Simulation summary

a 3-atom Ir cluster on monolayer 1T-PtSe2, lowest heaped or upright form by r2SCAN+rVV10 -> minimum Ir-Ir interatomic distance in the cluster 2.36 angstrom, minimum distance to surface Se atoms 2.39 angstrom, Bader charge transfer from the cluster to the support (positive when the cluster loses electrons) 0.03 e, net spin magnetisation of the cluster by Hirshfeld partitioning 2.3 Bohr magnetons, cluster–support adhesion energy, E_adh (gas-phase cluster fixed in the adsorbed geometry as reference, positive for binding) 5.18 eV
α-cristobalite SiO2(101) slab terminated by 4.9 single Si–OH groups per nm² of surface, etch step (*O)2(*S)SiF + HF(g) + HF(g) → (*O)2SiF2 + *SH + HF(g) (HF breaking the Si-S back bond, with a second HF as the proton's relay; S in place of one of the site's O neighbours), 1.63 nm² cell by r2SCAN+rVV10 -> newly formed Si–F bond distance in the product state 1.57 angstrom, newly formed S–H bond distance in the product state 1.34 angstrom
non-crystalline Si3N4 with areal densities of 4.3 F and 4.3 NH per square nanometre, reaction RuO4 → RuO3* + O* (with further changes of bonds, opening one of the surface's Si-N bonds), 1.16 nm² cell by HSE06-D3(BJ)//r2SCAN+rVV10 (remark: r2SCAN+rVV10 missed its lab check on barriers; a higher saddle may lie on the way; an unconfirmed saddle; its edge-sharing tetrahedra may be unusually reactive; one patch of a glass that a learned potential made; the slab has a lower form) -> activation barrier from the adsorbed state 1.15 eV, ΔE_TS (vs. separated reactants) 0.52 eV
amorphous mixed oxide of indium, gallium and zinc in the atomic proportions 1:3:2, O atom (bonded to 1 In and 2 Ga; 2.12 Å from the defect) at interstitial H (charge +1; as a hydroxyl; nearest metals Zn at 2.4 Å, In at 2.5 Å, In at 2.8 Å, Ga at 2.9 Å and Zn at 2.9 Å) by HSE06 on r2SCAN geometries (remark: such values missed their lab check; a learned potential made the glass) -> ¹⁷O NMR quadrupolar coupling parameter C_Q 4.56 MHz
amorphous In-Ga-Zn oxide (In:Ga:Zn = 5:1:3), H atom (neighbours Zn at 1.60 Å (which has 3 O), In at 2.05 Å (5 O); nearest O at 2.66 and 2.81 Å) at an O vacancy holding one H (charge +1; as H on metal; the missing O was bonded to 3 In and 1 Zn; nearest metals Zn at 1.8 Å, In at 2.2 Å, In at 2.3 Å, In at 2.5 Å and In at 3.6 Å) by r2SCAN (remark: such values missed their lab check, which had only other elements; a learned potential made the glass) -> ²H quadrupole coupling C_Q (eQV_zz/h) 0.059 MHz, η (EFG) 0.35
regular In–O bond near the interface between amorphous InGaZnO4 and amorphous SiO2 on top of it, 1.8 Å into the amorphous InGaZnO4 from interface 1, total charge 0, reaction: among the atoms of In-O + HF, a step that breaks In-O, In-O, Zn-O, Zn-F, Zn-O and O-H and forms In-O, In-F, Zn-O, Zn-O and O-H by RPBE (remark: one path at one site in one model; may include a change elsewhere in the stack; not checked against measurements) -> IS energy referenced to the separated reactants, neutral site and gas-phase HF 0.65 eV, E_FS − E(site⁰) − E(HF, gas) 0.44 eV
breakdown of Ti(HI)(NH)I3 already adsorbed on N/Ti-terminated TiN(100) into Ti(NH)I3* and HI* by optB88-vdW//rev-vdW-DF2 (remark: the same calculation in rev-vdW-DF2 missed its lab check; the barrier may be far too high, as the path may not begin at the reactant's lowest pose; only an estimate, as no saddle converged) -> forward barrier E_a,fwd, referenced to the adsorbed reactant 0.84 eV
amorphous In-Ga-Zn oxide (In:Ga:Zn = 1:1:2), 14 O atoms (those within 4 Å of the defect) at an O vacancy holding one H (charge -1; as H on metal; the missing O was bonded to 1 Ga and 2 Zn; nearest metals Zn at 1.6 Å, Zn at 1.9 Å, Ga at 2.0 Å, Zn at 2.9 Å and Ga at 3.3 Å) by r2SCAN (remark: not checked against measurements; a learned potential made the glass; it may ionize in a larger cell; metals trap two of the electrons, and in HSE06 such forms are almost never as stable as charge +1; without the cell's charged background, about 0.2 eV higher per unit of positive charge) -> initial-state contribution to the mean oxygen 1s binding-energy shift from the same atoms in the absence of the defect -0.09 eV
non-crystalline HfO2 with 6.7 surface OH groups per square nanometer, reaction [C4H9S]* + HfI4 → I* + [C4H9S]HfI3 at a full inhibitor layer of butanethiol (bound by BuSH + OH* → C4H9S* + H2O; 3.3 per nm²), 1.19 nm² cell by optB88-vdW//r2SCAN+rVV10 (remark: not checked against measurements; from a constrained structure, not a true saddle; one patch of a glass that a learned potential made) -> ΔE_TS (vs. separated reactants) -0.66 eV, activation barrier from the adsorbed state 0.59 eV
gas-phase dissociative ionization e⁻ + Si2 → Si⁺ + Si + 2 e⁻, parent molecule: disilicon by B2GP-PLYP-D3(BJ)//ωB97X-D3(BJ) (remark: not checked against measurements) -> thermodynamic threshold energy at 0 K 11.20 eV
antipolar orthorhombic (Pbca) ZrO2 with Mg on 3.12% of the cation sites and compensating vacancies on 1.56% of the O sites, clamped to the polar phase's (001) plane at 0% biaxial strain, in its own lowest orientation, one quasi-random Zr31MgO63 cell by HSE06 on r2SCAN+rVV10 geometries (remark: not checked against measurements) -> calculated E_g (counting any defect levels) 5.22 eV
one In atom on free-standing pristine monolayer 1H-MoSe2, where it lands by r2SCAN+rVV10 (remark: this method missed its lab check) -> atom-to-midplane distance of the sheet 3.87 angstrom